Computed values

InAl₃P₄ (P4̄3m), vanadium dopant on an Al site, alloy with an ordered atomic arrangement
functional: DD-RSH-CAM
d_NN(V–P) at q = 0: 2.42 Å
Δr(V) from the lattice site, q = 0: 0.01 Å
d_NN(V–P) at q = -1: 2.48 Å
Δr(V) from the lattice site, q = -1: 0.11 Å